| Crystal | Space group | Case | Functional | Remark | Energy of substitution [eV] |
|---|---|---|---|---|---|
| calcium silver selenide (CaAg$_2$Se$_2$) | P-3m1, no. 164 | Zn atom occupying an Ag lattice site, substitution level 1/12 | DFT-HSE06 | doubtful: the k-mesh, or the interpolation on it, may be too coarse | 0.87 |
| Sn5Ge8C | Cm | Si substituting for Sn (site 5 of 5), 1 in 15 | AM05 | doubtful: it includes the strain energy of another functional's geometry | -0.15 |
| B5N4P | Imm2 | C substituting for N (site 2 of 2), 1 in 20 | DFT-HSE06 | doubtful: it includes the strain energy of another functional's geometry | 1.96 |
| cadmium zinc oxide (CdZn$_4$O$_5$) | I-4m2, no. 119 | Bi atom occupying a Cd lattice site, substitution level 1/5 | rev-vdW-DF2 | doubtful: it includes the strain energy of another functional's geometry | 0.80 |
| Ag2CdSiS4 | Pmn21 | Bi substituting for Cd, 1 in 4 | DFT-PBEsol | - | 1.83 |
| barium lanthanum tantalum oxide (Ba$_2$LaTaO$_6$) | R-3, no. 148 | Ca atom occupying a Ta lattice site, substitution level 1/4 | MS1 | doubtful: it includes the strain energy of another functional's geometry | 7.86 |
| Ca3VN3 | Cmcm | Cd substituting for V, 1 in 4 | PET-OMat-S (machine-learned potential) | - | 3.88 |
| WC-type tantalum nitride | - | Lu atom occupying a Ta lattice site, substitution level 1/18 | DFT-HSE06 | - | 1.80 |
| yttrium scandium indium nitride (YSc$_3$In$_2$N$_6$) | P-3m1, no. 164 | Pb atom occupying an In lattice site, substitution level 1/8 | MS1 | doubtful: it includes the strain energy of another functional's geometry | 2.82 |
| Ti$_4$Si$_2$CN | P-3m1, no. 164 | Ga atom occupying a Si lattice site, substitution level 1/8 | r2SCAN+D3(BJ) | - | 0.01 |
| chalcopyrite cadmium germanium arsenide | - | Be atom occupying a Cd lattice site, substitution level 1/8 | optB86b-vdW | doubtful: it includes the strain energy of another functional's geometry | 0.09 |
| BaMgGa | P4/nmm | Ca substituting for Mg, 1 in 8 | vdW-DF | doubtful: it includes the strain energy of another functional's geometry | 0.11 |
| CrB-type yttrium monosilicide | - | La atom occupying an Y lattice site, substitution level 1/16 | r2SCAN+SOC | doubtful: it includes the strain energy of another functional's geometry | 0.53 |
| yttrium palladium telluride (Y$_2$Pd$_9$Te) | P4/mmm, no. 123 | In atom occupying a Pd lattice site (site 2 of 4), substitution level 1/36 | DFT-r2SCAN | - | -0.32 |
| strontium magnesium tin germanide (Sr$_2$Mg$_4$Sn$_3$Ge) | C222, no. 21 | As atom occupying a Sn lattice site (4-fold site), substitution level 1/9 | DFT-PBEsol | - | -0.62 |
| yttrium platinum silicide (Y$_2$PtSi$_3$) | P6/mmm, no. 191 | Zn atom occupying a Si lattice site, substitution level 1/12 | PET-OMat-S (machine-learned potential) | - | 0.64 |